Simulation summary

the gas-phase reaction SiBr3N(CH3)2 → SiBr3NCH3 + CH3 by CCSD(T)//PBE0-D3(BJ) => heat of reaction, ΔH, at 298 K 364.5 kJ mol⁻¹
gas-phase reaction SnH3(CF3) → SnH2 + CHF3 by r²SCAN-D4//PBE0-D3(BJ) (remark: not checked against measurements) => ΔrH(298 K) 49.0 kJ mol⁻¹